Computed values

formula & space group & theory & result \\
\hline
lanthanum thorium selenide (LaTh$_{3}$Se$_{4}$) & Cmmm & r²SCAN+rVV10 & states at Fermi level with spin-orbit coupling 0.61 per eV per atom \\
Pd3BBi & Pm-3m & DFT-r2SCAN & states at Fermi level with spin-orbit coupling 0.50 per eV per atom \\
La-Au-In compound LaAuIn$_{4}$ & Cmcm & DFT-r2SCAN & states at Fermi level with spin-orbit coupling 0.38 per eV per atom \\
Ta5NbPt2 & P-4m2 & DFT-r2SCAN & states at Fermi level with spin-orbit coupling 1.03 per eV per atom; cohesive energy with spin-orbit coupling 7.25 eV/atom \\
Y-Mg-Ir-Pt compound Y$_{3}$Mg$_{3}$IrPt$_{2}$ & P-62m & DFT-r2SCAN & states at Fermi level with spin-orbit coupling 0.59 per eV per atom; cohesive energy with spin-orbit coupling 4.67 eV/atom \\
Ba4PaPu3O12 & C2/m & DFT-r2SCAN & states at Fermi level with spin-orbit coupling 0.24 per eV per atom \\
Ti-Ta compound TiTa & P2$_{1}$/m & DFT-r2SCAN & states at Fermi level with spin-orbit coupling 1.12 per eV per atom; cohesive energy with spin-orbit coupling 6.03 eV/atom \\
copper platinum tin sulfide (CuPtSnS$_{4}$) & Imma & DFT-r2SCAN & states at Fermi level with spin-orbit coupling 0.37 per eV per atom \\
iron tin nitride (Fe$_{7}$SnN$_{2}$) & P4/mmm & DFT-r2SCAN & states at Fermi level with spin-orbit coupling 0.46 per eV per atom \\
CaLaTe2 & P4/mmm & r²SCAN+rVV10 & states at Fermi level with spin-orbit coupling 0.37 per eV per atom \\
Rb$_{5}$ZnO$_{2}$Te & P4/mmm & r²SCAN+rVV10 & states at Fermi level with spin-orbit coupling 0.10 per eV per atom \\
strontium palladium platinum antimonide (Sr$_{2}$Pd$_{4}$PtSb$_{3}$) & P-4m2 & DFT-r2SCAN & states at Fermi level with spin-orbit coupling 0.54 per eV per atom \\
yttrium antimonide (YSb$_{2}$) & Cmce & r²SCAN+rVV10 & states at Fermi level with spin-orbit coupling 0.24 per eV per atom \\
Ta-W-Mo compound Ta$_{14}$WMo & P4/mmm & DFT-r2SCAN & states at Fermi level with spin-orbit coupling 1.16 per eV per atom \\
sodium copper scandium telluride (NaCuScTe$_{3}$) & P2$_{1}$/m & r²SCAN+rVV10 & states at Fermi level with spin-orbit coupling 0.34 per eV per atom \\
Ce-Pt-Pb compound Ce$_{2}$Pt$_{2}$Pb & P4/mbm & DFT-r2SCAN & states at Fermi level with spin-orbit coupling 1.11 per eV per atom \\
Pm2Sm3PuN6 & C2/m & DFT-r2SCAN & states at Fermi level with spin-orbit coupling 0.28 per eV per atom \\
LaAuCd2 & Cmcm & DFT-r2SCAN & states at Fermi level with spin-orbit coupling 0.49 per eV per atom \\
Sr2IrAgN & P4/mmm & DFT-r2SCAN & states at Fermi level with spin-orbit coupling 0.38 per eV per atom \\
Sc-Au-In compound ScAuIn & P6$_{3}$/mmc & DFT-r2SCAN & states at Fermi level with spin-orbit coupling 0.45 per eV per atom \\
Y-Pt-Ga compound YPt$_{3}$Ga$_{2}$ & P6/mmm & DFT-r2SCAN & states at Fermi level with spin-orbit coupling 0.31 per eV per atom \\
nickel tin antimonide (Ni$_{2}$Sn$_{2}$Sb) & P2$_{1}$/m & DFT-r2SCAN & states at Fermi level with spin-orbit coupling 0.40 per eV per atom \\
Sc-Co-Pt compound Sc$_{4}$CoPt & C2/c & DFT-r2SCAN & states at Fermi level with spin-orbit coupling 0.77 per eV per atom; cohesive energy with spin-orbit coupling 4.86 eV/atom \\
zirconium platinum silicide (Zr$_{2}$PtSi) & Amm2 & DFT-r2SCAN & states at Fermi level with spin-orbit coupling 0.85 per eV per atom; cohesive energy with spin-orbit coupling 6.27 eV/atom \\